Simulation summary

- amorphous oxide with a metal composition of In:Ga:Zn = 1:3:2, O atom (bonded to 1 Ga and 2 Zn; to 1 In, 1 Ga and 2 Zn without the defect; 3.80 Å from the defect) at an O vacancy holding one H (charge -1; as H on metal; the missing O was bonded to 2 In, 1 Ga and 1 Zn; nearest metals Ga at 2.1 Å, In at 2.2 Å, Zn at 2.2 Å, In at 2.4 Å and Zn at 3.2 Å): r²SCAN (remark: such values missed their lab check; a learned potential made the glass; it may ionize in a larger cell; metals trap two of the electrons, and in HSE06 such forms are almost never as stable as charge +1) ¹⁷O NMR quadrupolar coupling parameter C_Q 2.19 MHz, EFG asymmetry parameter η 0.84
- amorphous indium-gallium oxide (1:2 In:Ga), O atom (bonded to 2 In and 2 Ga at 1.87 to 2.33 Å), pristine structure from quench run 4: LAK on r2SCAN geometries (remark: such values missed their lab check; a learned potential made the glass) ¹⁷O NMR quadrupolar coupling parameter C_Q -1.66 MHz
- amorphous In-Zn oxide (In:Zn = 2:1), O atom (neighbours Zn at 2.13 Å (which has 4 O), In at 2.16 Å (6 O), In at 2.16 Å (5 O), In at 2.24 Å (6 O); 1.73 Å from the defect) at an O vacancy (charge +2; the missing O was bonded to 3 In and 1 Zn; nearest metals Zn at 2.0 Å, In at 2.4 Å, In at 2.5 Å, In at 2.6 Å and In at 3.3 Å): HSE06 on r2SCAN geometries (remark: such values missed their lab check; a learned potential made the glass) ¹⁷O NMR quadrupolar coupling parameter C_Q 2.58 MHz, EFG asymmetry parameter η 0.30
- amorphous In2O3, O atom (neighbours In at 2.10 Å (which has 4 O), In at 2.17 Å (5 O), In at 2.24 Å (6 O), In at 2.41 Å (5 O); 2.57 Å from the defect) at an O vacancy (charge +2; the missing O was bonded to 3 In; nearest metals In at 2.2 Å, In at 2.4 Å, In at 2.6 Å, In at 3.0 Å and In at 3.4 Å): r²SCAN (remark: such values missed their lab check; a learned potential made the glass) ¹⁷O NMR quadrupolar coupling parameter C_Q 2.63 MHz, EFG asymmetry parameter η 0.75